- CaZn$_{2}$As$_{2}$ (calcium zinc arsenide) [P$\bar{3}$m1], at 300 K: r2SCAN lattice thermal conductivity along the a axis 5.3 W/mK, κ$_{ph}$ ∥ b 5.3 W/mK, lattice part of the thermal conductivity along c 3.3 W/mK